DFT results

When a parallel bilayer of MgCl2 in AbC BcA stacking (sites lettered from the bottom, anions in capitals) is calculated with r²SCAN+rVV10 (remark: not checked against measurements), the valence band maximum relative to the vacuum above (at 0.21 of the way from Γ to K) is -8.571 eV, the share of the valence band maximum on layer 1 from the bottom is 50 % and the share of the valence band maximum on layer 2 from the bottom is 50 %.